Simulation summary

At the PBEsol+D3(BJ) level, cubic Na8Se3O (space group Pm-3m, No. 221) (remark: doubtful: it includes the strain energy of another functional's geometry) shows an E_mix (ref. Na2Se and Na2O, both Fm-3m) of 68.32 meV per atom.